Computed values

β-silicon nitride, Bi replacing Si by r²SCAN -> closest bismuth–nitrogen distance, charge state -3 2.23 Å, magnitude of the Bi displacement from its lattice site for defect charge -3 2.09 Å